First-principles data

According to a mean-field microkinetic model on rev-vdW-DF2 (worse than guessing on published processes), the thermal ALD process for WSi2 with WO2Cl2 as the first precursor and SiH3CH3 as the second reactant on Si-terminated tetragonal WSi2(112) (doses: 10 Pa for 2 s then 100 Pa for 10 s, with 5 s purges) (remark: this model missed its lab check; some by-products' volatility is assumed; saturation is unsure, as dense layers rebuild the surface; no growth of WSi2, with solid C favoured; that may be false, as this functional puts deposition too far uphill) has a net GPC (Si, 200 °C) of 0.00 atoms/nm² and a net GPC (W, 200 °C) of 0.00 atoms/nm². At the rev-vdW-DF2 level, the reaction MoHCp2* → MoH(Cp)* + (Cp)* on Si-terminated Mo3Si(110) shows a breaking Mo-C bond distance at the TS of 2.52 Å, a magnitude of the TS imaginary frequency with the slab atoms held fixed of 50 1/cm, a q_ads(TS), net Bader charge of -1.49 e and an E_ZPE(TS) − E_ZPE(IS) of -0.13 eV. According to DFT-HSE06, O-deficient site (V_O) with added H close to the a-Al2O3/a-InGaZnO4 interface (0.6 Å into the amorphous Al2O3 from interface 1) (remark: one site in one model) has a total spin magnetization in charge state +1 of 0.00 μ_B, a H–Al bond length, the shortest bond of the H atom, in charge state +1 of 1.752 Å and a net atomic charge on the H atom from IAO population analysis, charge state +1 of -0.27 e. According to ωB97M-V//ωB97X-D3(BJ), gaseous RuBr2(CO)3 (name: dibromotricarbonylruthenium) has a contribution of bromine 4p atomic orbitals to the molecular orbital that loses an electron on vertical ionization of 88 %, a contribution of ruthenium 4d atomic orbitals to the molecular orbital that loses an electron on vertical ionization of 9 % and an rms radius of the orbital vacated by ionization without geometry relaxation of 1.7 Å. At the rev-vdW-DF2//r2SCAN+rVV10 level, the reaction La* + 3 F* + 2 SiCl4(g) → La vacancy + LaFCl2(g) + 2 SiFCl3(g) at a top La atom (originally bonded to 9 F) on LaF3(0001) (1.33 nm² cell) (remark: r2SCAN+rVV10 missed its lab check on which materials etch) shows an overall reaction energy, normalized per atom removed of 4.55 eV. According to DFT-r2SCAN, an O atom (bonded to 1 In, 1 Ga and 1 Zn; 2.72 Å from the defect) at an O vacancy (charge +2; the missing O was bonded to 2 In and 2 Zn; nearest metals In at 2.4 Å, Zn at 2.4 Å, In at 2.4 Å, Zn at 2.5 Å and Zn at 3.2 Å) in a-InGaZnO4 cooled at a rate of 270 × 10¹² K/s (remark: not checked against measurements; a learned potential made the glass; without the cell's charged background, about 0.2 eV higher per unit of positive charge; with the core hole its sign may differ) has an O 1s binding energy shift in the initial-state approximation, relative to the O mean in the pristine film of -0.21 eV and an initial-state O 1s core-level binding energy shift relative to the same atom in the defect-free structure of -0.16 eV. According to r2SCAN+rVV10, a free-standing (101) film of 8 cation layers cut from polar orthorhombic (Pca21) ZrO2 (polar axis c, 1×2 cell, with 1 × (F⁻ added on the positive face and O replaced by F on the negative face) per 74 Å² cell) (remark: not checked against measurements) has a (d_1,2 − d_bulk)/d_bulk for cation planes numbered from the +P face of -25.4 %, a (d_2,3 − d_bulk)/d_bulk for cation planes numbered from the +P face of 16.3 %, a (d_3,4 − d_bulk)/d_bulk for cation planes numbered from the +P face of -7.2 %, a (d_4,5 − d_bulk)/d_bulk for cation planes numbered from the +P face of 2.3 %, a (d_5,6 − d_bulk)/d_bulk for cation planes numbered from the +P face of -0.4 % and a (d_6,7 − d_bulk)/d_bulk for cation planes numbered from the +P face of 6.1 %. At the r2SCAN+SOC level, K2Ni12As7 (P-6) (r2SCAN structure) shows a mean Fermi velocity v_F of 2.63 ×10⁵ m/s. According to r2SCAN-D4//rev-vdW-DF2, solid Sb4O6 (SMILES [O]1[Sb]2[O][Sb]3[O][Sb]1[O][Sb]([O]2)[O]3) (molecular crystal, space group Fd-3m, 2 formula units per primitive cell) (remark: the same calculation in rev-vdW-DF2 missed its lab check on differences between like compounds) has a vibrationless sublimation energy Δ_subE at 0 K of 216.2 kJ mol⁻¹, an enthalpy change on sublimation at 298 K of 212.9 kJ mol⁻¹ and a D4 term of the sublimation energy excluding zero-point and thermal effects of 77.2 kJ mol⁻¹. According to DFT-HSE06, B_i in corundum-type Ga2O3 has a nearest-neighbour B–O distance, charge state +3 of 1.39 Å and a nearest-neighbour B–O distance, charge state +1 of 1.51 Å. At the RPBE//rev-vdW-DF2 level, SiHI3 adsorbed on Si-terminated TiSi(210) (axes b < c < a) (remark: the same calculation in rev-vdW-DF2 missed its lab check on binding energies; an adsorbate has partly split; some starts fell apart, so it may be short-lived) shows a ΔG of adsorption at 200 °C and a pressure of 10 Pa, harmonic adsorbate model of 0.82 eV, a ΔG of adsorption at 300 °C and a pressure of 10 Pa, harmonic adsorbate model of 1.08 eV and a ΔG of adsorption at 400 °C and a pressure of 10 Pa, harmonic adsorbate model of 1.34 eV. At the r2SCAN+rVV10 level, Y-doped 180° (110) domain wall (Y on the Hf site) in the polar orthorhombic Pca2_1 phase of Hf0.5Zr0.5O2 (with the tetragonal pattern reversed and the polar layers in register, cations ordered in planes that alternate along c, charge -1, defect at (0.5, 0.5, 0) of the non-polar parent's cell, one defect per 74 Å² of wall) shows a d_min(Y) at the lowest-energy domain-wall site of 2.15 Å, a QTAIM (Bader) net charge of Y at its lowest-energy position at the domain wall of 2.24 e, a min. Y bond length (preferred domain) of 2.15 Å and a q_Bader(Y) in the preferred domain of 2.24 e. At the transition-state theory on r2SCAN+rVV10 level, trimethylgallium adsorbed on a full inhibitor layer of (dimethylamino)trimethylsilane (bound by SiMe3(NMe2) + H* → SiC3H9* + C2H7N; 2.7 per nm²), less one molecule per cell, on non-crystalline Al2O3 with 7.2 surface OH groups per square nanometer (1.11 nm² cell, gas at 10 Pa) (remark: not checked against measurements; one patch of a glass that a learned potential made; the slab has a lower form; with estimated vibrations) shows a log10(θ) at adsorption-desorption equilibrium for the intact molecule, 250 °C, reactions ignored of -3.3. According to DFT-r2SCAN, a Ga atom (bonded to 4 O; 3.84 Å from the defect) at an O vacancy holding one H (charge +1; as H on metal; the missing O was bonded to 4 In; nearest metals In at 2.1 Å, In at 2.2 Å, In at 2.3 Å, In at 3.0 Å and Ga at 3.3 Å) in amorphous In-Ga-O with In:Ga = 3:1 (remark: such values missed their lab check; a learned potential made the glass; the sign means little, as η is near 1) has a C_Q(⁷¹Ga) of 18.2 MHz and a quadrupolar asymmetry of 0.95. At the DD-PBE0 level, the F dopant at the O site of amorphous In-Zn-O with cation ratio In:Zn = 1:3 (at an O site originally bonded to Zn at 1.95 Å, Zn at 1.98 Å, Zn at 2.01 Å, In at 2.22 Å, Fermi level at the conduction band minimum, against ½F2 and ½O2) (remark: a learned potential made the glass; not checked against measurements; one site in one model) shows a defect formation energy E^f[X^q] for q = +1 of -0.12 eV. At the r2SCAN+rVV10 level, the reaction Si-N + NH3 → Si-NH2 + H-N of one molecule with one Si-N bond in Si3N4 (amorphous) (at one 1.74 Å bond picked as typical, with the attacked Si bonded to 4 N, and the leaving N to 3 Si at angles of 109° and 130° to the bond) (remark: a learned potential made the glass; other bonds change too; the attacked bond doesn't fully break) shows a ZPE(products) − ZPE(free reactant molecule) − ZPE(empty glass) of 0.16 eV. According to DFT-PBEsol, tetragonal (P42/nmc) ZrO2 with Ce on 6.25% of the cation sites, the dopants occupying adjacent cation planes in turn, normal to the b axis of the polar phase (stress-free, Zr30Ce2O64 cell) (remark: the same calculation in r2SCAN+rVV10 missed its lab check) has a ⟨ε^S⟩, static relative permittivity of 50.0, an ε_min^S (static, smallest principal value) of 21.1, an intermediate principal component of the static permittivity tensor (clamped) of 63.5 and a largest principal static dielectric constant at fixed strain of 65.3. According to r2SCAN-D4//PBE0-D3(BJ), the gas-phase reaction RhCl(CO)2 → Rh(CO)2 + Cl (remark: not checked against measurements) has a bond dissociation enthalpy at 298 K of 373.0 kJ mol⁻¹. According to binary-encounter-Bethe (BEB) theory on Hartree-Fock orbitals with an ωB97M-V threshold, gaseous NHCl2 (name: dichloroamine) (remark: not checked against measurements) has a maximum total electron-impact ionization cross section of 8.26 Å² and an incident electron energy at maximum ionization cross section of 75 eV. At the transition-state theory on HSE06-D3(BJ)//r2SCAN+rVV10 level, the reaction O-H* + AlMe3 → O-AlMe2* + CH4 (first ligand exchange) on hydroxylated (101) surface of α-cristobalite SiO2, 4.9 OH nm⁻², all single silanols (1.63 nm² cell) (remark: r2SCAN+rVV10 missed its lab check on barriers) shows a base-10 logarithm of the per-site rate (s⁻¹, per free site) of barrier crossing from the gas at 1 Torr and 400 °C of 4.2, a log10(k/s⁻¹) from the adsorbed state at 100 °C of 7.5, a log10(k/s⁻¹) from the adsorbed state at 200 °C of 8.7, a log10(k/s⁻¹) from the adsorbed state at 300 °C of 9.4 and a log10(k/s⁻¹) from the adsorbed state at 400 °C of 10.0. According to r2SCAN with semicore states, a Ga atom (bonded to 5 O at 1.85 to 2.14 Å) in amorphous In-Ga-O with In:Ga = 1:1 (defect-free, quenched sample 4) (remark: such values missed their lab check; a learned potential made the glass) has a C_Q(⁷¹Ga) of -16.1 MHz. According to transition-state theory on rev-vdW-DF2//r2SCAN+rVV10, the reaction AsH3(g) → AsH2* + H* (dissociative adsorption) at two bonded surface atoms (bare Ge and bare Ge) on H-terminated Si(110) except at the reaction site (1.25 nm² cell) (remark: r2SCAN+rVV10 missed its lab check on barriers) has a log10(k/s⁻¹) from the adsorbed state at 800 °C of 9.9 and a log10(k/s⁻¹) from the adsorbed state at 1000 °C of 10.4. According to RPBE//rev-vdW-DF2, Ni(PF3)4_ad on the mixed Ni–Si termination of NiSi(111) already covered by Si adatoms at an areal density of 13.0 nm⁻² (1.54 nm² cell) (remark: the same calculation in rev-vdW-DF2 missed its lab check on clean surfaces; the search may have missed a lower arrangement of the layer) has a ΔE_ads (negative for stable adsorption) of 0.25 eV and an adsorption energy relative to that on the clean surface (positive = destabilized) of 0.00 eV. At the HSE06+D3(BJ) level, an S vacancy near the interface of an amorphous HfO2 layer on a WS2 monolayer (1.5 Å into the monolayer WS2 from interface 2, at a site bonded to 3 W) (remark: one site in one model; this method missed its lab check) shows a vertical level above valence band of monolayer WS2 (charge 0 to -1) of 1.78 eV, an ionic relaxation energy in charge state -1 after a vertical transition from charge state 0 of 0.25 eV, a vertical level above valence band of monolayer WS2 (charge -1 to 0) of 1.30 eV, an ionic relaxation energy in charge state 0 after a vertical transition from charge state -1 of 0.23 eV and a configuration coordinate displacement ΔQ for the 0/-1 transition of 5.9 amu^½ Å.